First-principles data

monoclinic HfO₂ (P2₁/c, No. 14), titanium dopant on a hafnium site next to a zirconium dopant on a hafnium site (Ti_Hf–Zr_Hf), charge -1, spin 1/2, about C1 symmetry, nucleus: Hf with 7 O at 2.05 to 2.25 Å, 3.41 Å from the atom with the most spin
functional: DD-PBE0 on HSE06 geometries
N↑ − N↓ in the atom's Voronoi cell: 0.003 electrons